First-principles data

[DFT (r2SCAN)] TaW3 [No. 223], (110)-plane biaxial strain: +1%: D(E) averaged from about 0.2 eV below to about 0.2 eV above E_F = 0.666 states/eV per atom
[HSEsol] GePb3SSe2Te, ultrathin sheet, uniaxial Δa/a_0 = -0.75%, with a the shortest lattice vector: calculated minimum direct band gap = 1.573 eV
[DFT (r2SCAN)] HfMoS6Ti, ultrathin sheet (remark: doubtful): vacuum work function = 5.79 eV
[r2SCAN+rVV10] In2SSe [No. 187], +2% (0001) biaxial strain, out-of-plane dimension fixed: effective mass of electrons = 0.13 mₑ